Simulation summary

crystal; symmetry; case; method; remark; result
CH3CHCH3 adsorbed on W(110); -; -; optB88-vdW//rev-vdW-DF2; the same calculation in rev-vdW-DF2 missed its lab check; formation energy relative to CH4(g) and H2(g) 1.27 eV
the gas-phase dissociation FeF2(CO)3⁺ → FeF(CO)3 + F⁺; -; -; ωB97M-V//ωB97X-D3(BJ); "not checked against measurements; far from the other functionals; a ground state's spin is unsure"; energy of dissociation at 0 K 12.79 eV
gas-phase reaction Hf(CH3O)(MeCp)2(CH3) + Si(OH)(NH2)3 → Hf(OSi(NH2)3)(CH3O)(MeCp)2 + CH4; -; "second reactant: a molecular model of a silanol on nitride; surface modeled: silicon nitride"; transition-state theory with Eckart tunneling on PW6B95-D3(BJ)//ωB97X-D3(BJ); not checked against measurements; "log10 k at 100 °C (high-pressure limit, k in cm³ molecule⁻¹ s⁻¹) -20.6; log10 k at 200 °C (high-pressure limit, k in cm³ molecule⁻¹ s⁻¹) -20.0; log10 k at 300 °C (high-pressure limit, k in cm³ molecule⁻¹ s⁻¹) -19.6; log10 k at 400 °C (high-pressure limit, k in cm³ molecule⁻¹ s⁻¹) -19.3"
unimolecular decomposition MoH2F4⁻ → H + MoHF4⁻ in vacuum; -; -; ωB97M-V//ωB97X-D3(BJ); not checked against measurements; energy of dissociation at 0 K 1.71 eV
rutile TiO2; P42/mnm; interstitial Mg, with the pure elements as reservoirs; HSE06; "a lower state may be missing; not checked against measurements"; "E_form (E_F at midgap) -3.83 eV; q minimizing the formation energy E_f(q) at E_F = E_g/2 above the VBM 2 e; E_f(q = +2, E_F = E_VBM) -7.24 eV; E_f(q = +1, E_F = E_VBM) -3.96 eV"
clean Ru(0001) vs. methylated amorphous SiO2 as a proxy for SiOCH, with Si-CH3 and OH densities of 2.8 and 1.4 nm⁻²; -; "initial uptake of RuO4 after the inhibitor CF3COOH (100 Pa; a layer with a one-molecule gap in each cell wherever it stays), precursor gas at 10 Pa"; transition-state theory on rev-vdW-DF2//r2SCAN+rVV10 (no better than guessing on published processes); "this method missed its lab check on sticking probabilities; first steps on ideal surfaces, not a film's selectivity; one patch of a glass that a learned potential made; the slab may have a lower form; this approach missed its lab check on selectivity"; base-10 logarithm of the uptake rate on Ru(0001) relative to SiOCH at 150 °C -1.9
reaction 3 [AlH(CH3)2]2(g) + 1/2 [ScI3]2(g) → Al3Sc(s) + 3 AlI(g) + 3 H2(g) + 12 CH3(g); -; -; RPBE//rev-vdW-DF2; this method missed its lab check, putting depositions too far uphill; "reaction energy without zero-point or thermal corrections 25.92 eV; Gibbs reaction energy at 200 °C, all gases at 1 bar each 15.12 eV; Gibbs reaction energy at 300 °C, all gases at 1 bar each 13.16 eV; Gibbs reaction energy at 400 °C, all gases at 1 bar each 11.21 eV"
gas-phase reaction CoCp(CO)2 + C6H5OH → Co(OC6H5)(CO)2 + CpH; -; "second reactant: a molecular model of a phenolic hydroxyl; surface modeled: an oxidised carbon mask, or a resist"; ωB97M-V//ωB97X-D3(BJ); -; "Eckart tunneling correction factor at 100 °C for the highest transition state on the triplet path 1; Eckart tunneling correction factor at 200 °C for the highest transition state on the triplet path 1; Eckart tunneling correction factor at 300 °C for the highest transition state on the triplet path 1; Eckart tunneling correction factor at 400 °C for the highest transition state on the triplet path 1"